First-principles data

Crystal  Case  Method  Remark  Solute segregation energy at the fracture surface, lowest-energy site of both surfaces, relative to a substitutional site in bulk Rh (negative means attraction to the surface) [eV]
F at the Σ5 (001) twist grain boundary in fcc Rh  one solute atom per 0.72 nm²  r2SCAN  not checked against measurements  -3.98